Computed values

We ran PBEsol on SnAg<sub>2</sub>BeS<sub>4</sub> [I-4] and found that its m<sub>e</sub>* is 0.16 m0.
When ZnNaCsS<sub>2</sub> [I-4m2] is calculated with HSE06, the m<sub>e</sub>* is 0.27 m0.
We ran PBEsol on K<sub>2</sub>CsI<sub>3</sub> [P-3m1] and found that its m<sub>e</sub>* is 0.33 m0.
We ran LDA on Cs5RbCl2Br4 [C2/m] and found that its m<sub>e</sub>* is 0.38 m0.
We ran r2SCAN on CaMg2S3 [Immm] and found that its m<sub>e</sub>* is 0.46 m0.
We ran r²SCAN+D3(BJ) on Zn<sub>4</sub>BeS<sub>5</sub> [I-4m2] and found that its m<sub>e</sub>* is 0.23 m0.
When IrAsS [Pca2<sub>1</sub>] is calculated with PBEsol, the m<sub>e</sub>* is 0.56 m0.
We ran PBEsol on Zn<sub>4</sub>Be<sub>4</sub>S<sub>7</sub>Se [P3m1] and found that its m<sub>e</sub>* is 0.40 m0.
When BeGePAs [I2<sub>1</sub>2<sub>1</sub>2<sub>1</sub>] is calculated with r2SCAN, the m<sub>e</sub>* is 0.33 m0.
When RhAgS<sub>2</sub> [R3m] is calculated with PBEsol, the m<sub>e</sub>* is 0.25 m0.
We ran PBEsol+D3 on MgAs2O4 [C2/m] and found that its m<sub>e</sub>* is 0.73 m0.
When Ag2In2Zr2TeSe5 [Pm] is calculated with r2SCAN, the m<sub>e</sub>* is 0.96 m0.